When a hexagonal wurtzite Al<sub>0.67</sub>Sc<sub>0.33</sub>N(0001) slab between the Ti-terminated (111) surfaces of two TiN electrodes shorted together (8 cation planes thick, ordered alloy with zigzag chains of the rarer cation, rock-salt TiN strained to fit the film, single domain, with 1/3 N added for each outermost cation at its top interface, polarized toward the top interface) is calculated with spin-polarized r2SCAN+rVV10 on geometries relaxed without spin (remark: not checked against measurements; the electrode is strained by up to 5.6%; includes any change in the interface's reconstruction), the formation energy with respect to the stoichiometric interface and N<sub>2</sub> at 0 K, without corrections is -2.49 eV per N added.